Simulation summary

| Crystal | Space group | Case | Theory | red-green coordinate a* minus yellow-blue coordinate b* |
|---|---|---|---|---|
| AuMg2PtSbSn | R3m | wavelength: 633, thickness: 10 | GGA-PBEsol | 22 |
| Ir3Ga3Ge4 | Im-3m | - | r²SCAN | 11 |
| CoNiGa2 | Fm-3m | - | r2SCAN+rVV10 | 1.0 |
| Ga2LiNi | Fm-3m | - | r2SCAN+rVV10 | 10 |
| Au5Cs4Cu10 | P4/n | wavelength: 633, thickness: 10 | r²SCAN | -1.0 |
| PbLuMn2Te8 | P3m1 | - | r2SCAN+rVV10 | 5.0 |
| Na2PdSn | F-43m | - | r2SCAN+rVV10 | -17 |
| As2LaNi2 | I4/mmm | - | r²SCAN | 10 |